DFT results

At the r2SCAN level, the (100) face of hafnium zirconium nitride HfZr<sub>2</sub>N (Cmc2<sub>1</sub>) (4.8 Å film) shows a surface energy per unit area of 2.1 J m⁻². According to HSE06, the (110) face of tantalum niobium chromium nitride Ta<sub>2</sub>Nb<sub>2</sub>CrN<sub>5</sub> (I4mm) (8.6 Å film) (remark: not the ground state; doubtful: this k-mesh is coarse for a metal) has an E<sub>vac</sub> − E<sub>F</sub> of 2.9 eV. At the rev-vdW-DF2 level, WMoS2Te2 (P-3m1) shows an E<sub>form</sub> of -0.5 eV atom⁻¹. According to PBEsol, Ta<sub>2</sub>MoGa intermetallic (P4/mmm) has a lowest q = 0 optical phonon frequency ν<sub>opt</sub> (minus sign if imaginary) of 109.4 cm^-1.